With ωB97X-D3(BJ), we obtain for the gas-phase silylation TaBr5 + Si2H6 → Ta(SiH3)Br4 + SiH3Br a Ta-Si distance (new bond in the first product) of 2.60 Å, a Ta-Si Mayer bond order (new bond in the first product) of 0.97, a Hirshfeld charge on the Ta in the first product of 0.41 e, a Si-Br distance (new bond in the second product) of 2.21 Å, a Si-Br Mayer bond order (new bond in the second product) of 1.13 and a Hirshfeld charge on the Si in the second product of 0.31 e. Calculations on gaseous Ta(SiCl3)Cl4⁺ (doublet, rearranged, cation of: tetrachloro(trichlorosilyl)tantalum) with ωB97X-D3(BJ) yield a Ta-Si distance of 3.437 Å and a shortest Ta-Cl distance of 2.240 Å.